Calculated properties

* Al2ZnW in I-4m2: rMS-RPBEl electronic DOS in a window of about ±0.2 eV centered on the Fermi energy 0.137 states/eV per atom
* Nb10CoIr in C2/m: HSE12s (remark: doubtful: the cell and its end members may not have kept one structure) energy of mixing ΔE_mix (reference states: Nb5Ir and Nb5Co, both in space group Cmmm) -6.408 meV/atom
* HgAu2SiS2Se2 in Fmm2: PET-MAD-S 1.6+D3(BJ) (machine-learned potential) min. optical phonon freq. at Γ (imag. as negative) -31.58 cm-1
* CaSrI4 in P2/m, under biaxial strain of -1% in the (100) plane: HSE06+D3 theoretical bandgap energy 4.7 eV
* Hg3NI3 in Pm: PET-OMAD-S (machine-learned potential) (remark: without LO-TO splitting) highest optical phonon frequency at Γ 502 cm-1
* AlSb in P4_2/mnm: PBEsol min. optical phonon freq. at Γ (imag. as negative) 14.21 cm-1, lattice thermal conductivity (κxx + κyy + κzz)/3 at 300 K 12.33 W m-1 K-1, lattice thermal conductivity perpendicular to the c axis at 300 K 10.82 W m-1 K-1, lattice thermal conductivity parallel to c (300 K) 15.34 W m-1 K-1, isotropic average of the lattice thermal conductivity tensor at 300 K in the absence of isotopic disorder 12.48 W m-1 K-1; vs observed: AlSb (F-43m): thermal conductivity = 0.59 W/(cm K) (298 K); AlSb (sphalerite, F-43m): thermal conductivity = 60 W/(m K) (300 K); AlSb (zincblende, F-43m): thermal conductivity = 56 W/(m K) (polycrystal, 300 K, large grain)
* CdZnPbBeS4 in I-4: HSE06 highest zone-center phonon frequency of the computed cell 496.0 cm-1
* SnHf2Sb3 in P-4m2: HSE06 electronic DOS in a window of about ±0.4 eV centered on the Fermi energy 0.278 states/eV per atom
* B6Sb5P in P31m: r²SCAN enthalpy of formation 0.2 eV/atom
* chalcopyrite GaAgS2 in I-42d, +2.4% axial strain along [110] at fixed cross-section: TASK theoretical bandgap energy 2.3 eV; vs observed: unstrained GaAgS2 (I-42d): band gap = 2.73 eV
* PdSr3Ba in I4mm: PET-OMat-S (machine-learned potential) shear modulus (VRH average) 7.98 GPa, isotropic Young's modulus in the Voigt–Reuss–Hill (VRH) scheme 20.02 GPa, C11 31.73 GPa, C12 8.93 GPa, C13 6.67 GPa, C33 18.67 GPa
* WTa4C2N3 in P3m1: HSE06 electronic DOS in a window of about ±0.2 eV centered on the Fermi energy 0.200 states/eV per atom
* VPSe in Immm: SevenNet-0 (machine-learned potential) K0 114 GPa
* HgMgO2 in R-3m, ε_[1-100] = +1%, uniaxial: PBEsol min. optical phonon freq. at Γ (imag. as negative) 128.5 cm-1
* Fe4RuNb in F-43m: PBEsol total magnetic moment per atom 1.0 Bohr magnetons per atom
* Zr2Hf3Ir in R-3m: r²SCAN ρ0λ along c 11.78 10⁻¹⁶ Ω m²
* ZnMgSi in P-62m: LDA electronic DOS in a window of about ±0.2 eV centered on the Fermi energy 0.272 states/eV per atom
* InZn3Zr4 in P4/mmm: r²SCAN intrinsic resistivity at 300 K 38 μΩ-cm
* Be4MgS2Se3 in R3m: PBEsol theoretical Eg^dir 3.507 eV
* YCuSe2 in R-3m: PBEsol volume per atom 28 Å³ per atom
* NaSbTe2 in R3m: PBEsol volume per atom 31 Å³ per atom
* CoZr6Se2 in P-62m: r²SCAN theoretical bandgap energy 0.0 eV
* Ru2Ti2CN in Imm2: mBEEF electronic DOS in a window of about ±0.2 eV centered on the Fermi energy 0.579 states/eV per atom
* SnCd in Pm-3m: vdW-DF3-opt2 electronic DOS in a window of about ±0.2 eV centered on the Fermi energy 0.483 states/eV per atom
* Ti6Al3C2N in Cm: r²SCAN electronic DOS in a window of about ±0.4 eV centered on the Fermi energy 0.425 states/eV per atom
* RhIr2 in Immm: PET-OMAD-S (machine-learned potential) volume per atom 14 Å³ per atom
* ZnNiSi in P4_2/mmc: SCAN electronic DOS in a window of about ±0.2 eV centered on the Fermi energy 0.460 states/eV per atom
* LaPtSiN in P4/nmm: r²SCAN enthalpy of formation -1.4 eV/atom
* Hg3CdSe4 in Pm-3m: HSE06 theoretical bandgap energy 0.0 eV
* As2Se3 in C2/m, ε_[100] = +3%, uniaxial: rVV10 (remark: without LO-TO splitting) highest optical phonon frequency at Γ 228 cm-1
* TiTaNb2Ge2 in P4mm: r2SCAN-L electronic DOS in a window of about ±0.4 eV centered on the Fermi energy 0.513 states/eV per atom
* Ti3TaSi2Ge2 in Pmmm: PBEsol K0 144 GPa